DFT results

Calculations on tetragonal MgHgS2 (I-42d) with AM05 yield a formation energy per atom of -0.82 eV atom⁻¹.

Calculations on KTlBa2Br6 (R3) with LAK (remark: doubtful: it includes the strain energy of another functional's geometry) yield a formation energy per atom of -2.22 eV atom⁻¹.

Calculations on tetragonal Mn2As (P4/nmm) with SevenNet-l3i5 (machine-learned potential) yield a formation energy per atom of -0.22 eV atom⁻¹.

With r2SCAN+SOC, we obtain for tetragonal Au3GaBi2 (I4/mmm) a formation energy per atom of 0.06 eV atom⁻¹.

With r²SCAN, we obtain for Ti2Zr4N3 (Cm) a formation energy per atom of -1.31 eV atom⁻¹.

Calculations on InGeI2Br (Cm) with r2SCAN+rVV10+SOC yield a formation energy per atom of -0.66 eV atom⁻¹.

Calculations on orthorhombic Mo2WH3 (Cmcm) with MACE-MPA-0 (machine-learned potential) yield a formation energy per atom of 0.01 eV atom⁻¹.

Calculations on monoclinic YPb2NbO6 (C2/m) with SevenNet-0 (machine-learned potential) yield a formation energy per atom of -2.28 eV atom⁻¹.